Simulation summary

one-shot HSE06 on r2SCAN+rVV10 orbitals and geometries predicts that a substrate-free HfO2 film with a thickness of 6 cation layers, cut parallel to the (101) plane of the polar Pca21 crystal (polar axis along c, 3 H2O adsorbed on each surface and 1 H⁺ transferred from the positive to the negative surface per 36 Å² cell) (remark: not checked against measurements; sensitive to the arrangement of H) has a change in ionisation energy from the bare film (from the bulk band edge, mean of both faces) of -1.26 eV.